Calculated properties

Be4SiGe3P2Sb2As4 [P1, No. 1] was studied in DFT-PBEsol, where its mixing energy relative to Be2Ge2PSbAs2 and Be2Si2PSbAs2 in the P1 structure equals 0.117 meV atom⁻¹.